Computed values

An O atom (neighbours Ga at 1.85 Å (which has 4 O), Ga at 1.87 Å (4 O), Zn at 2.02 Å (4 O)) in In-Ga-Zn oxide (amorphous, 1:3:2 metal atomic ratio) (quenched configuration 1, free of defects, after an energy-lowering rearrangement, broadening width 1 eV, measured ZnO peak used as the energy calibration standard) was studied in r2SCAN with half a core hole (remark: such values missed their lab check; a learned potential made the glass), where its O K-edge XANES onset energy at σ = 0.25 Mb equals 532.84 eV, its O K-edge absorption centroid position in the 528–548 eV window equals 538.84 eV, its O K-edge XAS peak position (1st of 2 peaks) equals 535.6 eV and its O K-edge NEXAFS peak energy (2nd peak out of 2) equals 543.8 eV.
An O atom (neighbours Ga at 1.87 Å (which has 4 O), Zn at 1.99 Å (4 O), In at 2.04 Å (5 O)) in InGaZnO4 (amorphous, quench rate = 3 K/ps) (sample 2, generated by quenching, no defect introduced, smeared by 1 eV, energy axis anchored to the peak position measured for ZnO) was studied in r2SCAN with half a core hole (remark: such values missed their lab check; a learned potential made the glass), where its O K-edge XANES onset energy at σ = 0.25 Mb equals 531.50 eV, its O K-edge absorption centroid position in the 528–548 eV window equals 538.63 eV, its O K-edge XAS peak position (1st of 2 peaks) equals 535.7 eV and its O K-edge NEXAFS peak energy (2nd peak out of 2) equals 544.4 eV.
An O atom (neighbours In at 2.15 Å (which has 6 O), In at 2.19 Å (6 O), In at 2.36 Å (6 O), Zn at 2.39 Å (5 O)) in In-Ga-Zn oxide (amorphous, 1:1:4 metal atomic ratio) (sample 4, generated by quenching, no defect introduced, smeared by 1 eV, energy axis anchored to the peak position measured for ZnO) was studied in LAK with a full core hole on r2SCAN geometries (remark: such values missed their lab check; a learned potential made the glass), where its O K-edge XANES onset energy at σ = 0.25 Mb equals 531.33 eV, its O K-edge absorption centroid position in the 528–548 eV window equals 537.53 eV and its oxygen K-shell absorption peak energy Ep (only peak) equals 532.9 eV.
The mean spectrum of 32 random O atoms in In-Ga-Zn oxide (amorphous, 5:1:3 metal atomic ratio) (without defects, with a broadening of 1 eV, energy calibration based on the measured peak position of ZnO) was studied in r2SCAN with half a core hole (remark: such values missed their lab check; a learned potential made the glass), where its O K-edge XANES onset energy at σ = 0.25 Mb equals 531.54 eV, its O K-edge absorption centroid position in the 528–548 eV window equals 538.59 eV, its O K-edge XAS peak position (1st of 2 peaks) equals 534.0 eV and its O K-edge NEXAFS peak energy (2nd peak out of 2) equals 537.2 eV.
Within r2SCAN with half a core hole, an O atom (neighbours Ga at 1.85 Å (which has 4 O), Ga at 1.86 Å (4 O), Ga at 2.01 Å (6 O)) in In-Ga-Zn oxide (amorphous, 1:2:1 metal atomic ratio) (sample 3, generated by quenching, no defect introduced, smeared by 1 eV, energy axis anchored to the peak position measured for ZnO) (remark: such values missed their lab check; a learned potential made the glass) is found to have an O K-edge XANES onset energy at σ = 0.25 Mb of 532.45 eV, an O K-edge absorption centroid position in the 528–548 eV window of 539.28 eV, an O K-edge XAS peak position (1st of 2 peaks) of 535.8 eV and an O K-edge NEXAFS peak energy (2nd peak out of 2) of 541.8 eV.
Within r2SCAN with half a core hole, an O atom (neighbours In at 2.06 Å (which has 6 O), In at 2.15 Å (5 O), In at 2.19 Å (5 O)) in In-Ga-Zn oxide (amorphous, 3:1:1 metal atomic ratio) (sample 2, generated by quenching, no defect introduced, smeared by 1 eV, energy axis anchored to the peak position measured for ZnO) (remark: such values missed their lab check; a learned potential made the glass) is found to have an O K-edge XANES onset energy at σ = 0.25 Mb of 530.69 eV, an O K-edge absorption centroid position in the 528–548 eV window of 538.39 eV, an O K-edge XAS peak position (1st of 2 peaks) of 532.5 eV and an O K-edge NEXAFS peak energy (2nd peak out of 2) of 538.6 eV.
An O atom (of a hydroxyl; neighbours Zn at 1.94 Å (which has 3 O), Zn at 2.01 Å (4 O), Zn at 2.15 Å (4 O); H at 0.994 Å; 0.99 Å from the defect) at interstitial H (charge +1; as a hydroxyl; nearest metals Zn at 2.4 Å, Zn at 2.5 Å, Zn at 2.5 Å, Zn at 2.6 Å and Ga at 2.8 Å) in In-Ga-Zn oxide (amorphous, 1:3:6 metal atomic ratio) (broadening of 1 eV, energy axis shifted so the ZnO peak matches experiment) was studied in r2SCAN with a full core hole (remark: such values missed their lab check; a learned potential made the glass), where its O K-edge XANES onset energy at σ = 0.25 Mb equals 533.84 eV, its O K-edge absorption centroid position in the 528–548 eV window equals 539.53 eV, its O K-edge XAS peak position (1st of 2 peaks) equals 535.5 eV and its O K-edge NEXAFS peak energy (2nd peak out of 2) equals 539.1 eV.
A hydroxyl's O at interstitial H (charge +1) in In-Ga-Zn oxide (amorphous, 4:1:1 metal atomic ratio) was studied in r2SCAN with a full core hole (remark: such values missed their lab check; a learned potential made the glass; some sites aren't minima in HSE06; some sites include a lasting rearrangement of the glass), where its photon energy at which the O K-edge absorption cross-section rises to 0.25 Mb (mean of the 5 sites where the absorber is bonded to 3 In, 1 eV broadening, calibrated on the experimental ZnO peak) equals 533.30 eV, its center of gravity of the O K-edge absorption from 528 to 548 eV (mean of 16 sites, 1 eV broadening, energy scale calibrated to the measured ZnO peak) equals 539.36 eV, its minimum over 16 sites of the intensity-weighted mean energy of the O K-edge absorption in the 528–548 eV range, with 1 eV broadening and calibration to the measured ZnO peak equals 538.94 eV, its O K-edge XANES centroid energy (max. of 16 sites, range 528–548 eV, broadening 1 eV, calibrated to the expt. ZnO peak) equals 539.90 eV, its O K-edge NEXAFS centroid variability between sites (1 SD, n = 16) equals 0.26 eV and its centre of gravity of the oxygen K-edge absorption spectrum over 528–548 eV, with 1 eV broadening and calibration to the measured peak of ZnO, averaged across the 3 sites with 2 In as bonded neighbours equals 539.27 eV.
An O atom (neighbours In at 2.10 Å (which has 6 O), In at 2.18 Å (5 O), In at 2.20 Å (6 O), In at 2.22 Å (6 O)) in amorphous In-Zn oxide (In:Zn = 1:1) (defect-free, quenched sample 1, 1 eV broadening, energy scale calibrated to ZnO's measured peak) was studied in r2SCAN with a full core hole (remark: such values missed their lab check; a learned potential made the glass), where its O K-edge XANES onset energy at σ = 0.25 Mb equals 531.47 eV, its O K-edge absorption centroid position in the 528–548 eV window equals 538.22 eV, its O K-edge XAS peak position (1st of 2 peaks) equals 533.8 eV and its O K-edge NEXAFS peak energy (2nd peak out of 2) equals 538.7 eV.
An O atom (neighbours Zn at 2.02 Å (which has 4 O), In at 2.04 Å (5 O), Zn at 2.11 Å (5 O), In at 2.12 Å (6 O)) in In-Ga-Zn oxide (amorphous, 4:2:3 metal atomic ratio) (sample 1, generated by quenching, no defect introduced, smeared by 1 eV, energy axis anchored to the peak position measured for ZnO) was studied in r2SCAN with a full core hole (remark: such values missed their lab check; a learned potential made the glass), where its O K-edge XANES onset energy at σ = 0.25 Mb equals 531.51 eV, its O K-edge absorption centroid position in the 528–548 eV window equals 538.72 eV, its O K-edge XAS peak position (1st of 5 peaks) equals 533.4 eV, its O K-edge NEXAFS peak energy (2nd peak out of 5) equals 535.8 eV, its O K-edge XANES peak position (peak 3 of 5) equals 538.6 eV and its energy of the 4th of 5 peaks in the oxygen K-edge X-ray absorption spectrum equals 540.3 eV.
Within LAK with a full core hole on r2SCAN geometries, an O atom (neighbours Ga at 1.85 Å (which has 4 O), Ga at 1.85 Å (4 O), Ga at 1.93 Å (5 O)) in amorphous form of Ga2O3 (sample 3, generated by quenching, no defect introduced, smeared by 1 eV, energy axis anchored to the peak position measured for ZnO) (remark: such values missed their lab check; a learned potential made the glass) is found to have an O K-edge XANES onset energy at σ = 0.25 Mb of 533.27 eV, an O K-edge absorption centroid position in the 528–548 eV window of 538.95 eV, an O K-edge XAS peak position (1st of 4 peaks) of 534.9 eV, an O K-edge NEXAFS peak energy (2nd peak out of 4) of 537.3 eV, an O K-edge XANES peak position (peak 3 of 4) of 539.0 eV and an energy of the 4th of 4 peaks in the oxygen K-edge X-ray absorption spectrum of 543.6 eV.
An O atom (neighbours In at 2.11 Å (which has 6 O), In at 2.16 Å (6 O), In at 2.27 Å (6 O), In at 2.39 Å (6 O)) in amorphous In-Ga-Zn oxide (In:Ga:Zn = 2:2:1) (defect-free, quenched sample 3, 1 eV broadening, energy scale calibrated to ZnO's measured peak) was studied in r2SCAN with a full core hole (remark: such values missed their lab check; a learned potential made the glass), where its O K-edge XANES onset energy at σ = 0.25 Mb equals 531.38 eV, its O K-edge absorption centroid position in the 528–548 eV window equals 538.34 eV, its O K-edge XAS peak position (1st of 3 peaks) equals 532.7 eV, its O K-edge NEXAFS peak energy (2nd peak out of 3) equals 538.3 eV and its O K-edge XANES peak position (peak 3 of 3) equals 544.0 eV.
An O atom (neighbours Ga at 1.83 Å (which has 4 O), Zn at 2.08 Å (4 O), In at 2.18 Å (6 O), In at 2.35 Å (6 O)) in In-Ga-Zn oxide (amorphous, 3:1:2 metal atomic ratio) (quenched configuration 2, free of defects, after an energy-lowering rearrangement, broadening width 1 eV, measured ZnO peak used as the energy calibration standard) was studied in r2SCAN with a full core hole (remark: such values missed their lab check; a learned potential made the glass), where its O K-edge XANES onset energy at σ = 0.25 Mb equals 532.24 eV, its O K-edge absorption centroid position in the 528–548 eV window equals 538.18 eV, its O K-edge XAS peak position (1st of 2 peaks) equals 534.6 eV and its O K-edge NEXAFS peak energy (2nd peak out of 2) equals 539.2 eV.
Within LAK with a full core hole on r2SCAN geometries, the mean spectrum of 8 random O atoms in a-InGaO (In:Ga = 1:1) (sample 3, generated by quenching, no defect introduced, smeared by 1 eV, energy axis anchored to the peak position measured for ZnO) (remark: such values missed their lab check; a learned potential made the glass) is found to have an O K-edge XANES onset energy at σ = 0.25 Mb of 532.03 eV, an O K-edge absorption centroid position in the 528–548 eV window of 538.58 eV, an O K-edge XAS peak position (1st of 3 peaks) of 534.5 eV, an O K-edge NEXAFS peak energy (2nd peak out of 3) of 536.9 eV and an O K-edge XANES peak position (peak 3 of 3) of 539.9 eV.
Within r2SCAN with half a core hole, an O atom (neighbours Ga at 1.84 Å (which has 4 O), Zn at 2.09 Å (4 O), In at 2.23 Å (6 O), In at 2.30 Å (6 O)) in In-Ga-Zn oxide (amorphous, 2:1:2 metal atomic ratio) (sample 4, generated by quenching, no defect introduced, smeared by 1 eV, energy axis anchored to the peak position measured for ZnO) (remark: such values missed their lab check; a learned potential made the glass) is found to have an O K-edge XANES onset energy at σ = 0.25 Mb of 531.86 eV, an O K-edge absorption centroid position in the 528–548 eV window of 538.89 eV, an O K-edge XAS peak position (1st of 4 peaks) of 534.4 eV, an O K-edge NEXAFS peak energy (2nd peak out of 4) of 537.7 eV, an O K-edge XANES peak position (peak 3 of 4) of 541.1 eV and an energy of the 4th of 4 peaks in the oxygen K-edge X-ray absorption spectrum of 545.7 eV.
Within LAK with a full core hole on r2SCAN geometries, an O atom (neighbours In at 2.05 Å (which has 5 O), In at 2.14 Å (6 O), In at 2.20 Å (6 O)) in In-Ga-Zn oxide (amorphous, 2:1:1 metal atomic ratio) (sample 1, generated by quenching, no defect introduced, smeared by 1 eV, energy axis anchored to the peak position measured for ZnO) (remark: such values missed their lab check; a learned potential made the glass) is found to have an O K-edge XANES onset energy at σ = 0.25 Mb of 531.21 eV, an O K-edge absorption centroid position in the 528–548 eV window of 538.23 eV, an O K-edge XAS peak position (1st of 3 peaks) of 533.2 eV, an O K-edge NEXAFS peak energy (2nd peak out of 3) of 540.4 eV and an O K-edge XANES peak position (peak 3 of 3) of 545.4 eV.